InSbTe3 (space group R3m) by r2SCAN+rVV10 → magnetic moment per atom 0.0 μB/atom